Simulation summary

Pt4Cu3Al3 (space group P1), neutral Cu vacancy (next to 2 Al, 4 Cu and 5 Pt), 30-atom cell, from the pure elements
functional: PBEsol
defect formation enthalpy ΔH$_f$: 1.31 eV

TiCo$_5$Al$_4$ (space group P4/mmm), neutral titanium-on-aluminum antisite defect (Ti$_{\mathrm{Al}}$) (next to 5 Al, 8 Co and 1 Ti), 40-atom host supercell, chemical potentials taken from the elemental phases
functional: PBEsol
defect formation enthalpy ΔH$_f$: 0.27 eV

Ba2Pd6GaAs (space group R-3m), neutral Pd vacancy, 30-atom cell, from the pure elements
functional: PBEsol
defect formation enthalpy ΔH$_f$: 1.01 eV

Au$_5$Ag$_4$Zn$_4$ (space group P-1), neutral silver vacancy defect (Vac$_{\mathrm{Ag}}$), 26-atom host supercell, chemical potentials taken from the elemental phases
functional: PBEsol
defect formation enthalpy ΔH$_f$: 0.70 eV

Sc$_3$ZnAl$_3$Ge$_2$ (space group P31m), neutral aluminum self-interstitial (Al$_{\mathrm{i}}$), 27-atom host supercell, chemical potentials taken from the elemental phases
functional: r2SCAN
defect formation enthalpy ΔH$_f$: 3.80 eV

CdZnSiO4 (space group Cm), neutral Cd vacancy (6-fold site), 28-atom cell, from the pure elements
functional: r2SCAN
remark: doubtful: a reported test of magnetic order or of stability may not show what is said of it
defect formation enthalpy ΔH$_f$: 4.05 eV

Ga$_5$Al$_2$P$_4$Sb$_3$ (space group Cm), neutral aluminum-on-gallium antisite defect (Al$_{\mathrm{Ga}}$) (site 4 of 5), 42-atom host supercell, chemical potentials taken from the elemental phases
functional: HSE06
remark: doubtful: it includes the strain energy of another functional's geometry
defect formation enthalpy ΔH$_f$: -0.13 eV

Ti$_4$AuSbN$_2$ (space group P-6m2), neutral antimony vacancy defect (Vac$_{\mathrm{Sb}}$), 32-atom host supercell, chemical potentials taken from the elemental phases
functional: OFR2
remark: doubtful: it includes the strain energy of another functional's geometry
defect formation enthalpy ΔH$_f$: 0.52 eV

HfZr$_3$Se$_6$Te$_2$ (space group P3m1), neutral selenium self-interstitial (Se$_{\mathrm{i}}$), 36-atom host supercell, chemical potentials taken from the elemental phases
functional: PET-OMat-S (machine-learned potential)
remark: doubtful: it includes the strain energy of another functional's geometry
defect formation enthalpy ΔH$_f$: 1.50 eV

SrPt3P (space group C2/m), neutral Pt interstitial, 30-atom cell, from the pure elements
functional: PBEsol
defect formation enthalpy ΔH$_f$: 1.16 eV

MoRu4Al3 (space group P4/mmm), neutral Ru vacancy, 32-atom cell, from the pure elements
functional: HSE06
remark: doubtful: it includes the strain energy of another functional's geometry
defect formation enthalpy ΔH$_f$: 2.97 eV

Ca2Pt3PdAl4 (space group P-4m2), neutral Pt vacancy (4-fold site), 40-atom cell, from the pure elements
functional: PET-OMat-S (machine-learned potential)
defect formation enthalpy ΔH$_f$: 2.30 eV

SrAsH (space group R3m), neutral hydrogen vacancy defect (Vac$_{\mathrm{H}}$), 48-atom host supercell, chemical potentials taken from the elemental phases
functional: optB86b-vdW
remark: doubtful: it includes the strain energy of another functional's geometry
defect formation enthalpy ΔH$_f$: 0.51 eV

Ti$_2$CN (space group P-1), neutral nitrogen-on-carbon antisite defect (N$_{\mathrm{C}}$) (site 1 of 2), 24-atom host supercell, chemical potentials taken from the elemental phases
functional: PBEsol
defect formation enthalpy ΔH$_f$: -1.94 eV

SnPt$_2$S$_4$Se$_2$ (space group P3m1), neutral selenium-on-tin antisite defect (Se$_{\mathrm{Sn}}$), 36-atom host supercell, chemical potentials taken from the elemental phases
functional: rVV10
defect formation enthalpy ΔH$_f$: 1.55 eV

TaPtSSe$_3$ (space group P3m1), neutral selenium-on-sulfur antisite defect (Se$_{\mathrm{S}}$), 24-atom host supercell, chemical potentials taken from the elemental phases
functional: rVV10
defect formation enthalpy ΔH$_f$: 0.47 eV

CaLa$_2$SnN (space group P4/mmm), neutral lanthanum vacancy defect (Vac$_{\mathrm{La}}$), 30-atom host supercell, chemical potentials taken from the elemental phases
functional: r2SCAN
defect formation enthalpy ΔH$_f$: 1.29 eV

TaW$_2$S$_4$Se$_2$ (space group Cm), neutral selenium vacancy defect (Vac$_{\mathrm{Se}}$) (next to 1 Ta and 2 W), 27-atom host supercell, chemical potentials taken from the elemental phases
functional: HSE06+D3(BJ)
remark: doubtful: it includes the strain energy of another functional's geometry
defect formation enthalpy ΔH$_f$: 3.70 eV

Pb$_5$SnS$_3$Se$_3$ (space group Pm), neutral tin-on-selenium antisite defect (Sn$_{\mathrm{Se}}$) (site 3 of 3), 24-atom host supercell, chemical potentials taken from the elemental phases
functional: HSE06
remark: doubtful: it includes the strain energy of another functional's geometry
defect formation enthalpy ΔH$_f$: 2.54 eV

Rb2PdAgF6 (space group I4/mmm), neutral Ag interstitial, 30-atom cell, from the pure elements
functional: HSE06
remark: doubtful: it includes the strain energy of another functional's geometry
defect formation enthalpy ΔH$_f$: 1.04 eV

Y$_2$HfN$_3$ (space group P-3m1), neutral nitrogen vacancy defect (Vac$_{\mathrm{N}}$) (next to 3 Hf and 3 Y), 24-atom host supercell, chemical potentials taken from the elemental phases
functional: r2SCAN
remark: doubtful
defect formation enthalpy ΔH$_f$: 4.51 eV

InAl$_3$Sb$_4$ (space group I-42m), neutral aluminum vacancy defect (Vac$_{\mathrm{Al}}$) (site 1 of 2), 32-atom host supercell, chemical potentials taken from the elemental phases
functional: r²SCAN+SOC
remark: doubtful: it includes the strain energy of another functional's geometry
defect formation enthalpy ΔH$_f$: 2.84 eV

BaMoSbO$_6$ (space group P312), neutral oxygen self-interstitial (O$_{\mathrm{i}}$), 27-atom host supercell, chemical potentials taken from the elemental phases
functional: HSE06
remark: doubtful: it includes the strain energy of another functional's geometry
defect formation enthalpy ΔH$_f$: -0.31 eV

YHfGe (space group P4/nmm), neutral yttrium-on-hafnium antisite defect (Y$_{\mathrm{Hf}}$), 24-atom host supercell, chemical potentials taken from the elemental phases
functional: HSE06
remark: doubtful: it includes the strain energy of another functional's geometry
defect formation enthalpy ΔH$_f$: 0.45 eV